Within HSE06, Ti2Rh (space group I4/mmm) (-3% uniaxial strain along [001]) is found to have a density of states N(E) averaged over approximately EF ± 0.2 eV of 0.302 states/eV per atom, an average vF of 5.489 10⁵ m/s, a strain-induced change in total energy of 8.655 meV per atom and a uniaxial stress (+ tensile, − compressive) of -6.434 GPa.